DFT results

[rev-vdW-DF2] *MoO₂Br₂ → *MoOBr₂ + *O on CH₃*-precovered Mo(110), 7.1 CH₃* nm⁻², simulation cell of 1.12 nm² in the surface plane: Mo-O bond length in the transition state (breaking bond) = 3.25 Å, magnitude of the imaginary frequency at the transition state in the rigid-slab approximation = 69 1/cm, net Bader charge of the adsorbate at the transition state = -2.15 e, ΔE_ZPE‡ for the forward reaction = -0.02 eV
[rev-vdW-DF2] the reaction MoO(NH)(OH)Cl* → Mo(NH)(OH)Cl* + O* on Mo/N-terminated β-Mo2N(001) (remark: the program warned about an electronic state): Mo-O bond length in the transition state (breaking bond) = 3.68 Å, magnitude of the imaginary frequency at the transition state in the rigid-slab approximation = 80 1/cm, net Bader charge of the adsorbate at the transition state = -1.59 e, ΔE_ZPE‡ for the forward reaction = -0.03 eV
[rev-vdW-DF2] the reaction MoOI3* → MoI3* + O* on Si-terminated tetragonal MoSi2(112) (remark: the saddle has no imaginary mode on a rigid slab; further bonds break past the saddle): Mo-O bond length in the transition state (breaking bond) = 2.81 Å, net Bader charge of the adsorbate at the transition state = -2.19 e, ΔE_ZPE‡ for the forward reaction = -0.01 eV